Q: What does PBEsol give for Ca4PSe2Cl (space group I4/mmm)?
A: The elastic constant C33 is 82.59 GPa, the elastic constant C44 is 24.78 GPa, the ν_VRH is 0.227, the polycrystalline longitudinal sound velocity is 5.276 km/s, the transverse sound velocity vt of the polycrystalline aggregate is 3.135 km/s and the θD from the mean sound velocity is 354.4 K.

Task: estimate the r2SCAN result for HfMnIrSn (space group F-43m).
Answer: formation energy per atom -0.40 eV per atom